Relaxed structures from a DFT study of RhCl(CO)2 adsorbed on Rh(211) precovered with 3.7 Si per nm²

They can include metastable forms and reference structures, such as a clean host or a free molecule. Learned potentials proposed many of the starting structures, and made any amorphous part.

A slab (C2ClO2Rh73Si4), relaxed in rev-vdW-DF2 with the first 36 atoms held:
82
Lattice="10.4379 0 0 -2.0876 10.227 0 0 0 25" pbc="T T F"
Rh 9.394 0.852 6
Rh 7.307 2.557 6
Rh 5.219 4.261 6
Rh 3.131 5.966 6
Rh 1.044 7.67 6
Rh -1.044 9.375 6
Rh 3.479 0 6.778
Rh 1.392 1.704 6.778
Rh -0.696 3.409 6.778
Rh 7.654 5.114 6.778
Rh 5.567 6.818 6.778
Rh 3.479 8.523 6.778
Rh 5.915 0.852 7.556
Rh 3.827 2.557 7.556
Rh 1.74 4.261 7.556
Rh -0.348 5.966 7.556
Rh 8.002 7.67 7.556
Rh 5.915 9.375 7.556
Rh 0 0 8.334
Rh 8.35 1.704 8.334
Rh 6.263 3.409 8.334
Rh 4.175 5.114 8.334
Rh 2.088 6.818 8.334
Rh 0 8.523 8.334
Rh 2.436 0.852 9.112
Rh 0.348 2.557 9.112
Rh 8.698 4.261 9.112
Rh 6.611 5.966 9.112
Rh 4.523 7.67 9.112
Rh 2.436 9.375 9.112
Rh 6.959 0 9.89
Rh 4.871 1.704 9.89
Rh 2.783 3.409 9.89
Rh 0.696 5.114 9.89
Rh -1.392 6.818 9.89
Rh 6.959 8.523 9.89
Rh 9.39 0.84 10.607
Rh 7.288 2.554 10.606
Rh 5.196 4.25 10.589
Rh 3.129 5.95 10.618
Rh 1.037 7.656 10.623
Rh -1.053 9.361 10.582
Rh 1.37 1.694 11.423
Rh 9.726 3.396 11.441
Rh 7.641 5.092 11.421
Rh 5.548 6.801 11.428
Rh 1.379 10.205 11.418
Rh 3.467 8.498 11.452
Rh 5.912 0.825 12.213
Rh 3.828 2.555 12.187
Rh 1.717 4.258 12.2
Rh -0.372 5.954 12.238
Rh 8.004 7.67 12.196
Rh 5.92 9.364 12.23
Rh 8.349 1.718 12.947
Rh 6.232 3.435 12.945
Rh -2.059 10.213 12.936
Rh 4.2 5.104 12.998
Rh 2.119 6.823 13.014
Rh -0.028 8.538 12.958
Rh 2.425 0.824 13.71
Rh 6.606 5.949 13.702
Rh 2.359 9.376 13.831
Rh 0.315 2.499 13.872
Rh 8.645 4.221 13.862
Rh 4.518 7.742 13.889
Rh 4.85 1.745 14.469
Rh 2.74 3.312 14.453
Rh -1.385 6.807 14.537
Rh 7.02 8.584 14.532
Rh 7.046 0.173 14.631
Rh 0.716 5.124 14.56
Si 9.413 0.73 14.911
Si 7.122 2.578 14.932
Si 0.87 7.606 14.914
Si 3.003 5.574 14.984
C 4.501 8.061 15.854
Rh 4.975 6.157 15.993
Cl 7.619 7.176 16.423
O 4.317 8.98 16.6
C 4.636 5.605 17.766
O 4.365 5.315 18.847

A slab (C2ClO2Rh73Si4), relaxed in rev-vdW-DF2 with the first 36 atoms held:
82
Lattice="10.4379 0 0 -2.0876 10.227 0 0 0 25" pbc="T T F"
Rh 9.394 0.852 6
Rh 7.307 2.557 6
Rh 5.219 4.261 6
Rh 3.131 5.966 6
Rh 1.044 7.67 6
Rh -1.044 9.375 6
Rh 3.479 0 6.778
Rh 1.392 1.704 6.778
Rh -0.696 3.409 6.778
Rh 7.654 5.114 6.778
Rh 5.567 6.818 6.778
Rh 3.479 8.523 6.778
Rh 5.915 0.852 7.556
Rh 3.827 2.557 7.556
Rh 1.74 4.261 7.556
Rh -0.348 5.966 7.556
Rh 8.002 7.67 7.556
Rh 5.915 9.375 7.556
Rh 0 0 8.334
Rh 8.35 1.704 8.334
Rh 6.263 3.409 8.334
Rh 4.175 5.114 8.334
Rh 2.088 6.818 8.334
Rh 0 8.523 8.334
Rh 2.436 0.852 9.112
Rh 0.348 2.557 9.112
Rh 8.698 4.261 9.112
Rh 6.611 5.966 9.112
Rh 4.523 7.67 9.112
Rh 2.436 9.375 9.112
Rh 6.959 0 9.89
Rh 4.871 1.704 9.89
Rh 2.783 3.409 9.89
Rh 0.696 5.114 9.89
Rh -1.392 6.818 9.89
Rh 6.959 8.523 9.89
Rh 9.397 0.838 10.606
Rh 7.288 2.552 10.606
Rh 5.197 4.255 10.601
Rh 3.128 5.957 10.617
Rh 1.03 7.664 10.614
Rh -1.052 9.348 10.595
Rh 1.382 1.686 11.434
Rh 9.73 3.394 11.438
Rh 7.64 5.093 11.419
Rh 5.544 6.808 11.437
Rh 3.467 8.513 11.441
Rh 1.363 10.207 11.435
Rh 5.908 0.842 12.229
Rh 3.833 2.563 12.187
Rh 1.743 4.242 12.208
Rh -0.355 5.949 12.187
Rh 7.996 7.669 12.192
Rh 5.911 9.367 12.199
Rh 8.362 1.719 12.947
Rh 6.233 3.434 12.942
Rh -2.055 10.21 12.94
Rh 4.195 5.106 13.008
Rh 2.095 6.829 12.986
Rh -0.013 8.544 12.998
Rh 2.442 0.845 13.746
Rh 6.625 5.955 13.708
Rh 2.426 9.392 13.783
Rh 0.303 2.497 13.862
Rh 8.623 4.229 13.885
Rh 4.5 7.627 13.912
Rh 4.916 1.741 14.522
Rh 2.753 3.415 14.526
Rh 0.648 5.088 14.461
Rh 9.024 6.796 14.476
Rh 7.043 0.073 14.611
Rh 7.033 8.527 14.566
Si 9.435 0.719 14.901
Si 7.155 2.548 14.923
Si 2.988 5.716 14.986
Si 0.806 7.514 14.964
C 5.284 8.458 15.6
Cl 3.141 1.673 16.133
Rh 2.784 7.739 16.105
O 5.041 8.267 16.778
C 2.017 7.287 17.748
O 1.528 6.96 18.737

A slab (C2ClO2Rh73Si4), relaxed in rev-vdW-DF2 with the first 36 atoms held:
82
Lattice="10.4379 0 0 -2.0876 10.227 0 0 0 25" pbc="T T F"
Rh 9.394 0.852 6
Rh 7.307 2.557 6
Rh 5.219 4.261 6
Rh 3.131 5.966 6
Rh 1.044 7.67 6
Rh -1.044 9.375 6
Rh 3.479 0 6.778
Rh 1.392 1.704 6.778
Rh -0.696 3.409 6.778
Rh 7.654 5.114 6.778
Rh 5.567 6.818 6.778
Rh 3.479 8.523 6.778
Rh 5.915 0.852 7.556
Rh 3.827 2.557 7.556
Rh 1.74 4.261 7.556
Rh -0.348 5.966 7.556
Rh 8.002 7.67 7.556
Rh 5.915 9.375 7.556
Rh 0 0 8.334
Rh 8.35 1.704 8.334
Rh 6.263 3.409 8.334
Rh 4.175 5.114 8.334
Rh 2.088 6.818 8.334
Rh 0 8.523 8.334
Rh 2.436 0.852 9.112
Rh 0.348 2.557 9.112
Rh 8.698 4.261 9.112
Rh 6.611 5.966 9.112
Rh 4.523 7.67 9.112
Rh 2.436 9.375 9.112
Rh 6.959 0 9.89
Rh 4.871 1.704 9.89
Rh 2.783 3.409 9.89
Rh 0.696 5.114 9.89
Rh -1.392 6.818 9.89
Rh 6.959 8.523 9.89
Rh 9.396 0.836 10.609
Rh 7.29 2.554 10.608
Rh 5.191 4.252 10.603
Rh 3.13 5.955 10.615
Rh 1.033 7.663 10.614
Rh -1.052 9.348 10.595
Rh 1.378 1.696 11.413
Rh 9.73 3.39 11.444
Rh 7.641 5.092 11.416
Rh 5.542 6.804 11.436
Rh 3.466 8.511 11.44
Rh 1.378 10.2 11.421
Rh 5.916 0.838 12.205
Rh 3.838 2.554 12.218
Rh 1.739 4.246 12.186
Rh -0.356 5.953 12.182
Rh 7.999 7.671 12.192
Rh 5.905 9.369 12.215
Rh 6.23 3.429 12.939
Rh -2.05 10.213 12.941
Rh 8.357 1.706 12.955
Rh 4.2 5.109 13.017
Rh 2.101 6.826 12.985
Rh -0.014 8.545 13.004
Rh 2.439 0.856 13.701
Rh 6.626 5.952 13.706
Rh 2.405 9.385 13.774
Rh 0.333 2.479 13.883
Rh 8.635 4.231 13.869
Rh 4.504 7.638 13.911
Rh 4.894 1.748 14.536
Rh 2.761 3.388 14.485
Rh 0.659 5.06 14.454
Rh 9.028 6.785 14.476
Rh 7.047 8.523 14.556
Rh 7.059 0.105 14.725
Si 9.427 0.713 14.902
Si 7.174 2.599 14.909
Si 2.978 5.712 14.993
Si 0.808 7.47 14.959
C 5.361 8.303 15.612
Rh 2.77 7.74 16.144
Cl 5.065 0.228 16.416
O 5.115 8.064 16.775
C 2.034 7.138 17.752
O 1.557 6.714 18.71

A slab (C2ClO2Rh73Si4), relaxed in rev-vdW-DF2 with the first 36 atoms held:
82
Lattice="10.4379 0 0 -2.0876 10.227 0 0 0 25" pbc="T T F"
Rh 9.394 0.852 6
Rh 7.307 2.557 6
Rh 5.219 4.261 6
Rh 3.131 5.966 6
Rh 1.044 7.67 6
Rh -1.044 9.375 6
Rh 3.479 0 6.778
Rh 1.392 1.704 6.778
Rh -0.696 3.409 6.778
Rh 7.654 5.114 6.778
Rh 5.567 6.818 6.778
Rh 3.479 8.523 6.778
Rh 5.915 0.852 7.556
Rh 3.827 2.557 7.556
Rh 1.74 4.261 7.556
Rh -0.348 5.966 7.556
Rh 8.002 7.67 7.556
Rh 5.915 9.375 7.556
Rh 0 0 8.334
Rh 8.35 1.704 8.334
Rh 6.263 3.409 8.334
Rh 4.175 5.114 8.334
Rh 2.088 6.818 8.334
Rh 0 8.523 8.334
Rh 2.436 0.852 9.112
Rh 0.348 2.557 9.112
Rh 8.698 4.261 9.112
Rh 6.611 5.966 9.112
Rh 4.523 7.67 9.112
Rh 2.436 9.375 9.112
Rh 6.959 0 9.89
Rh 4.871 1.704 9.89
Rh 2.783 3.409 9.89
Rh 0.696 5.114 9.89
Rh -1.392 6.818 9.89
Rh 6.959 8.523 9.89
Rh 9.389 0.84 10.614
Rh 7.297 2.553 10.615
Rh 5.215 4.231 10.603
Rh 3.132 5.949 10.608
Rh 1.028 7.669 10.609
Rh -1.068 9.361 10.595
Rh 1.369 1.686 11.421
Rh 9.733 3.393 11.439
Rh 7.646 5.087 11.436
Rh 5.549 6.8 11.416
Rh 3.464 8.507 11.444
Rh 1.386 10.211 11.413
Rh 5.9 0.848 12.186
Rh 3.822 2.566 12.219
Rh 1.726 4.26 12.205
Rh -0.351 5.955 12.216
Rh 8.004 7.667 12.192
Rh 5.904 9.364 12.182
Rh 4.201 5.085 12.939
Rh -0.021 8.556 12.94
Rh 8.355 1.719 12.984
Rh 6.253 3.432 13.017
Rh 2.087 6.825 12.956
Rh -2.063 10.218 13.003
Rh 2.438 0.857 13.701
Rh 6.593 5.978 13.705
Rh 0.364 2.529 13.772
Rh 8.671 4.235 13.91
Rh 4.506 7.602 13.869
Rh 2.362 9.345 13.883
Rh 4.855 1.678 14.485
Rh 2.82 3.44 14.537
Rh 6.93 8.497 14.476
Rh 4.826 10.18 14.453
Rh -1.409 6.904 14.556
Rh 0.778 5.232 14.726
Si 3.199 5.845 14.909
Si 0.901 7.675 14.902
Si 9.246 0.581 14.958
Si 7.09 2.355 14.993
C 9.153 5.208 15.612
Rh 9.12 2.557 16.144
Cl 1.3 3.314 16.42
O 8.965 4.92 16.774
C 8.684 1.709 17.75
O 8.368 1.149 18.705
